According to transition-state theory on optB88-vdW//r2SCAN+rVV10 (no better than guessing on published processes), the initial uptake of trichloro(cyclopentadienyl)hafnium with no inhibitor on clean W(110) compared with amorphous SiO2 with an OH density of 4.1 nm⁻² (under 10 Pa of precursor) (remark: r2SCAN+rVV10 missed its lab check on sticking probabilities; first steps on ideal surfaces, not a film's selectivity; one patch of a glass that a learned potential made; the slab has a lower form; this approach missed its lab check on selectivity; uptake on SiO2 may be too low; uptake on W(110) may be too high) has a log10 of the uptake rate on W(110) over that on SiO2 (150 °C) of 0.2, a log10 of the uptake rate on W(110) over that on SiO2 (250 °C) of 1.0 and a log10 of the uptake rate on W(110) over that on SiO2 (350 °C) of 1.8.